With r2SCAN+rVV10, we obtain for cubic ScAs(100) on a cubic BaO(100) substrate a shortest interfacial contact distance of 2.13 Å and an interface dipole of 3.48 eV.
Calculations on orthorhombic Ni2Si(001) on an orthorhombic Fe3Al2Si4(010) substrate with r2SCAN+rVV10 yield a work per unit area to separate the interface into two free surfaces of 3.99 J/m2, a shortest interfacial contact distance of 2.24 Å and a CPD of 0.468 eV.
With r2SCAN+rVV10, we obtain for tetragonal TiAl(110) on an orthorhombic InGaN2(100) [wurtzite (11-20)] substrate a shortest interfacial contact distance of 1.94 Å and an interface dipole of 0.628 eV.
Calculations on cubic HfN(100) on a tetragonal Cr5B3(101) substrate with r2SCAN+rVV10 yield a work per unit area to separate the interface into two free surfaces of 3.59 J/m2, a shortest interfacial contact distance of 1.60 Å and a CPD of -2.65 eV.